Within r2SCAN, La₃Fe₂Sb₆(10-1) surface in P2₁/m, No. 11 is found to have a surface energy of 0.76 J/m².
SnGe₂(013) surface in Imma, No. 74 was studied in r2SCAN, where its surface energy equals 0.74 J/m².
Within r2SCAN, the (001) surface of Zr8Ru2N5 in P4/mmm is found to have a surface energy of 1.52 J/m².
The (101) surface of Li2Cu2HgZnSn2S8 in P-4 was studied in r2SCAN (remark: may be polar), where its surface energy equals 0.51 J/m².
Within r²SCAN+rVV10, NaAcS₂(10-14) surface in R-3m, No. 166 is found to have a surface energy of 0.54 J/m².
Ga₃Al₄SbAs₆(10-11) surface in R3, No. 146 was studied in r2SCAN, where its surface energy equals 0.83 J/m².
The (10-12) surface of MgHf2TiN4 in P-6m2 was studied in r2SCAN, where its surface energy equals 2.02 J/m².
BaSr₂PdBO₂N(001) surface in P4/nmm, No. 129 was studied in r²SCAN+rVV10, where its surface energy equals 0.42 J/m².
Ce₂ThO₆(015) surface in Immm, No. 71 was studied in r2SCAN, where its surface energy equals 1.06 J/m².
Within r²SCAN+rVV10, IrSbTe(100) surface in P2₁3, No. 198 is found to have a surface energy of 1.31 J/m².
The (11-24) surface of YZrB4 in P6/mmm was studied in r2SCAN, where its surface energy equals 2.58 J/m².
The (110) surface of MnSb2O6 in P42/mnm was studied in r2SCAN, where its surface energy equals 0.84 J/m².
Within PBEsol, Hf₆Ta₃Sn₄C₆(0001) surface in P-3m1, No. 164 is found to have a surface energy of 0.58 J/m².
Within r2SCAN, CaNiGa₃(101) surface in I4mm, No. 107 (spin-paired calculation) is found to have a surface energy of 1.15 J/m².
SnIrBr₅(001) surface in C2/m, No. 12 was studied in r2SCAN, where its surface energy equals 0.01 J/m².
The (101) surface of Zr3P in P42/n was studied in r2SCAN, where its surface energy equals 1.88 J/m².